DFT results

When Hf$_{2}$AgIn (P4/mmm, #123) is calculated with r²SCAN, the spectral width of the hyperbolic regime is 0.00 eV and the absorptive part ε$_{2}$ of the interband dielectric function averaged from 800 to 2500 nm is 40.
We ran r²SCAN on Ba2AuIn7 (P4mm) and found that its spectral width of the hyperbolic regime is 0.00 eV and its absorptive part ε$_{2}$ of the interband dielectric function averaged from 800 to 2500 nm is 27.
When Ca$_{4}$MgAu$_{5}$ (P4/mmm, #123) is calculated with r²SCAN, the spectral width of the hyperbolic regime is 0.00 eV and the absorptive part ε$_{2}$ of the interband dielectric function averaged from 800 to 2500 nm is 11.
When C$_{18}$H$_{16}$IS$_{8}$ (P$\bar{1}$, #2) is calculated with r2SCAN+rVV10, the spectral width of the hyperbolic regime is 0.25 eV and the absorptive part ε$_{2}$ of the interband dielectric function averaged from 800 to 2500 nm is 0.34.
When Au$_{6}$InGe$_{2}$ (C2/m, #12) is calculated with r²SCAN, the spectral width of the hyperbolic regime is 0.00 eV and the absorptive part ε$_{2}$ of the interband dielectric function averaged from 800 to 2500 nm is 67.
We ran r²SCAN on CaAu3Sn2 (C2/m) and found that its spectral width of the hyperbolic regime is 0.00 eV and its absorptive part ε$_{2}$ of the interband dielectric function averaged from 800 to 2500 nm is 39.
We ran r²SCAN on LaSc$_{2}$Ru (P4/mmm, #123) and found that its spectral width of the hyperbolic regime is 0.00 eV and its absorptive part ε$_{2}$ of the interband dielectric function averaged from 800 to 2500 nm is 37.
We ran r²SCAN on BaSrCu$_{10}$ (Pmmm, #47) and found that its spectral width of the hyperbolic regime is 0.00 eV and its absorptive part ε$_{2}$ of the interband dielectric function averaged from 800 to 2500 nm is 37.
We ran r²SCAN on Fe$_{3}$Ni (P2/m, #10) and found that its spectral width of the hyperbolic regime is 0.00 eV and its absorptive part ε$_{2}$ of the interband dielectric function averaged from 800 to 2500 nm is 26.
When Rh$_{2}$MnIn (P4/mmm, #123) is calculated with r²SCAN, the spectral width of the hyperbolic regime is 0.00 eV and the absorptive part ε$_{2}$ of the interband dielectric function averaged from 800 to 2500 nm is 25.
When Hf$_{2}$Zn (I4/mcm, #140) is calculated with r²SCAN, the spectral width of the hyperbolic regime is 0.00 eV and the absorptive part ε$_{2}$ of the interband dielectric function averaged from 800 to 2500 nm is 46.
When NbRhIn (P6$_{3}$/mmc, #194) is calculated with r²SCAN, the spectral width of the hyperbolic regime is 0.00 eV and the absorptive part ε$_{2}$ of the interband dielectric function averaged from 800 to 2500 nm is 35.
When BaIn$_{3}$Sn (Cmcm, #63) is calculated with r²SCAN, the spectral width of the hyperbolic regime is 0.08 eV and the absorptive part ε$_{2}$ of the interband dielectric function averaged from 800 to 2500 nm is 28.
When Hf$_{2}$CuZn (Amm2, #38) is calculated with r²SCAN, the spectral width of the hyperbolic regime is 0.00 eV and the absorptive part ε$_{2}$ of the interband dielectric function averaged from 800 to 2500 nm is 35.
When V6Mo5Al (Immm) is calculated with r²SCAN, the spectral width of the hyperbolic regime is 0.00 eV and the absorptive part ε$_{2}$ of the interband dielectric function averaged from 800 to 2500 nm is 70.
We ran r²SCAN on Ti$_{2}$Ni$_{9}$Ge (P4/mmm, #123) and found that its spectral width of the hyperbolic regime is 0.00 eV and its absorptive part ε$_{2}$ of the interband dielectric function averaged from 800 to 2500 nm is 49.